{"compound": "Hg3O2", "space_group": "Cc", "method": "HSE06 with spin-orbit coupling", "overall proportion of CBM spin polarization along one axis from HSE06 [%]": 78, "valley splitting at the valence band maximum (HSE06) [meV]": 22, "difference between the minimum direct gap and the fundamental gap (HSE06+SOC) [eV]": 0.48}
{"compound": "monoclinic Pb2BiAuS4", "space_group": "Cm", "method": "HSE06 with spin-orbit coupling", "overall proportion of CBM spin polarization along one axis from HSE06 [%]": 58, "valley splitting at the valence band maximum (HSE06) [meV]": 0.000, "difference between the minimum direct gap and the fundamental gap (HSE06+SOC) [eV]": 0.14}
{"compound": "orthorhombic Cs4Ba3Bi(CO3)4SeF3", "space_group": "Pmm2", "method": "HSE06 with spin-orbit coupling", "overall proportion of CBM spin polarization along one axis from HSE06 [%]": 100, "difference between the minimum direct gap and the fundamental gap (HSE06+SOC) [eV]": 0.01, "Rashba-like share of the spin pattern at the bottom of the conduction band (HSE06 hybrid functional) [%]": 50, "HSE06 Rashba fraction of the VBM spin texture [%]": 50}